Simulation summary

[TPSS] MgAgSn intermetallic (F-43m): elastic constant C44 = 26.06 GPa, Poisson's ratio (Hill average) = 0.341, longitudinal speed of sound in a polycrystal = 3.827 km/s, transverse speed of sound in a polycrystal = 1.881 km/s, elastic Debye temperature = 221.5 K